An In atom (neighbours O at 2.07, 2.12, 2.18 and 2.34 Å; nearest metal Ga at 3.28 Å; 2.12 Å from the defect) with the most spin in its sphere at an O vacancy with one H 2.6 Å away (charge 0; as H on metal; the missing O was bonded to 4 In; the metals nearest to the vacant site are In at 2.1 Å, In at 2.2 Å, In at 2.6 Å, In at 2.7 Å and Ga at 3.6 Å) in low-density non-crystalline InGaZnO4 (mass density 5.53 g/cm³) was studied in HSE06 on r2SCAN geometries (remark: not checked against measurements; a learned potential made the glass; this method's Ga and In couplings were 30 to 70% too small in two measured radicals; the isotropic part lacks core polarization; this form is never the stable one in HSE06), where its a_iso(¹¹⁵In) equals 2871 MHz, its A_min(¹¹⁵In) (hyperfine principal value of smallest magnitude) equals 2776 MHz, its second-strongest principal hyperfine coupling to the indium-115 nucleus equals 2779 MHz and its strongest principal hyperfine coupling to the indium-115 nucleus equals 3056 MHz.